Calculated properties

Task: estimate the r²SCAN ΔSCF on r²SCAN+rVV10 geometries result for a C atom (bonded to H and 2 C; one of 5 alike) of intact adsorbed aniline on non-crystalline Al2O3 carrying 7.2 fluorine atoms per nm² of surface (surface concentration Γ = 0.90 nm⁻²) (remark: not checked against measurements; one small patch, and a learned potential made the glass; the surface is metastable, as it has a lower form; a bond of the surface opens).
Answer: core-level C 1s binding-energy shift (relative to C bonded to H and 2 C in gaseous aniline, 1.39 and 1.39 Å from its heavy neighbours) 0.82 eV, initial-state part of the C 1s shift (relative to C bonded to H and 2 C in gaseous aniline, 1.39 and 1.39 Å from its heavy neighbours) 1.53 eV and final-state (screening) part of the C 1s shift (relative to C bonded to H and 2 C in gaseous aniline, 1.39 and 1.39 Å from its heavy neighbours) -0.71 eV

Q: What does PBEsol ΔSCF on r²SCAN+rVV10 geometries give for a C atom (bonded to 3 H and O) of intact adsorbed MeOH on pristine (101) facet of anatase TiO2 (surface concentration Γ = 0.86 nm⁻²) (remark: not checked against measurements)?
A: The C 1s XPS chemical shift from C bound to 3 H and one O in gaseous methanol is -0.29 eV.

Task: estimate the PBEsol ΔSCF on r²SCAN+rVV10 geometries result for a C atom (in C5H10O2; bonded to 2 O and C, and to C of the surface) of reacted tBuCOOH (turned into C6H13O2 (with CH3 from the slab, on Si)) on α-cristobalite SiO2(101) with 2.4 OSiMe3 and 2.4 OH per nm² (coverage 0.61 per nm²) (remark: not checked against measurements; one of several forms of this termination; other products may be lower).
Answer: core-level C 1s binding-energy shift (relative to C bonded to 2 O and C in gaseous tBuCOOH) -1.54 eV

Task: estimate the PBEsol ΔSCF on r²SCAN+rVV10 geometries result for a C atom (in CO; bonded to O, and to 3 Rh of the surface) of reacted COS (split into CO (on Rh) and S (on Rh)) on bare Rh(111) surface (surface concentration Γ = 1.01 nm⁻²) (remark: not checked against measurements; other products may be lower).
Answer: C 1s BE shift (adsorbate-free surface WF added, ref. C bound to O and S in COS gas) -4.57 eV

Q: What does RPBE ΔSCF on r²SCAN+rVV10 geometries give for a C atom (in C3NiO3; bonded to O and Ni) of reacted Ni(CO)4 (split into C3NiO3 (on Al and Ni) and CO (on Ni)) on bare NiAl(110) (coverage 1.08 per nm²) (remark: not checked against measurements; other products may be lower)?
A: The C 1s BE shift (adsorbate-free surface WF added, ref. C bound to O and Ni in Ni(CO)4 gas) is -3.09 eV.

Task: estimate the RPBE ΔSCF on r²SCAN+rVV10 geometries result for a C atom (bonded to 3 H, and to 3 Ru of the surface) of intact adsorbed CH3 on bare Ru(0001) surface (surface concentration Γ = 0.99 nm⁻²) (remark: not checked against measurements).
Answer: E_B(C 1s) + Φ(adsorbate-free surface) − E_B(C 1s of C bonded to 4 H in gas-phase CH4) -1.80 eV

Q: What does HSE06 ΔSCF on r²SCAN+rVV10 geometries give for a C atom (in C6H6N; bonded to H and 2 C; one of 5 alike) of the adsorbed product of the step OH* + aniline → NHPh* + H2O on hydroxylated bixbyite In2O3(111), with 3.4 bridging OH per nm² (coverage 0.56 per nm²) (remark: not checked against measurements; the product may have lower forms)?
A: The core-level C 1s binding-energy shift (relative to C bonded to H and 2 C in gaseous aniline, 1.39 and 1.40 Å from its heavy neighbours) is -1.32 eV.

Q: What does RPBE ΔSCF on r²SCAN+rVV10 geometries give for a C atom (bonded to H, 2 C and Co, and to Ti of the surface; C-C 1.45 Å, C-Co 2.00 Å, C-surface Ti 2.45 Å) of intact adsorbed CoCp2 on bare C54-phase TiSi2(001) (surface concentration Γ = 0.64 nm⁻²) (remark: not checked against measurements; the thin slab distorts; the surface is metastable, as it has a lower form; partly dissociated, with a bond stretched by over 18%)?
A: The E_B(C 1s) + Φ(adsorbate-free surface) − E_B(C 1s of C bonded to 4 H in gas-phase CH4) is -2.89 eV.

Q: What does r²SCAN ΔSCF on r²SCAN+rVV10 geometries give for a C atom (in C3H5O2; bonded to 3 H and C) of reacted EtCOOH (split into C3H5O2 (on Ti) and H (on Ti)) on clean TiN(100) surface (surface concentration Γ = 0.86 nm⁻²) (remark: not checked against measurements; other products may be lower; the hole is probably overscreened in this small cell; a charge-transfer final state, so the main line may lie higher)?
A: The C 1s binding energy shift relative to C bonded to 3 H and C in gas-phase propionic acid, after adding the work function of the adsorbate-free surface is -1.97 eV and the final-state (screening) part of the C 1s shift (relative to C bonded to 3 H and C in gaseous EtCOOH, after adding the adsorbate-free surface's work function) is -1.14 eV.

Task: estimate the r²SCAN ΔSCF on r²SCAN+rVV10 geometries result for a C atom (in C3H9Si; bonded to 3 H and Si; one of 3 alike) of the adsorbed product of the step N-H* + SiMe3(NMe2) → N-SiMe3* + HNMe2 on a-Si3N4 surface at coverages of 4.3 nm⁻² for NH2 and 4.3 nm⁻² for NH (surface concentration Γ = 0.86 nm⁻²) (remark: not checked against measurements; one small patch, and a learned potential made the glass; the surface is metastable, as it has a lower form; the product may have lower forms).
Answer: C 1s binding energy shift vs. C bound to 3 H and Si in gas-phase DMATMS -1.35 eV, initial-state C 1s binding-energy shift vs. C bound to 3 H and Si in gas-phase (dimethylamino)trimethylsilane (DMATMS) -0.43 eV and C 1s final-state shift relative to C bonded to 3 H and Si in gas-phase DMATMS -0.92 eV

Q: What does PBEsol ΔSCF on r²SCAN+rVV10 geometries give for a C atom (bonded to H, O and 2 C) of intact adsorbed iPrOH on bare Cu(111) surface (surface concentration Γ = 1.14 nm⁻²) (remark: not checked against measurements)?
A: The core-level C 1s binding-energy shift (relative to C bonded to H, O and 2 C in gaseous iPrOH, after adding the adsorbate-free surface's work function) is -1.03 eV.

Task: estimate the PBEsol ΔSCF on r²SCAN+rVV10 geometries result for a C atom (in C6H16NSi; bonded to 3 H and C; one of 4 alike) of reacted SiH3(NiPr2) (split into C6H16NSi (on Co and Si) and H (on Co and Si)) on (111)-oriented CoSi2 with a bare surface ending in the atomic planes Si, Co, Si (surface concentration Γ = 0.91 nm⁻²) (remark: not checked against measurements; other products may be lower).
Answer: vacuum-referenced C 1s binding-energy shift (work function of the adsorbate-free surface added) vs. gas-phase SiH3(NiPr2) (C bonded to 3 H and C) -0.77 eV